Computed values

PtNiSi (F-43m), (110) surface, 3.9 Å film
functional: DFT-PBEsol
surface energy σ: 1.8 J/m²

(10-10)-oriented CuPt-type PtAg surface, 4.9 Å thin film
functional: PET-MAD-S 1.6 (machine-learned potential)
surface energy σ: 1.5 J/m²